DFT results

r²SCAN predicts that Cd2SnGeAs4 [I-42m] has a near-Fermi-level density of states (DOS, window half-width ≈ 0.2 eV) of 0.065 states/eV per atom.
HSE predicts that Sr2CuO2ClBr [I4mm] has a near-Fermi-level density of states (DOS, window half-width ≈ 0.2 eV) of 0.092 states/eV per atom.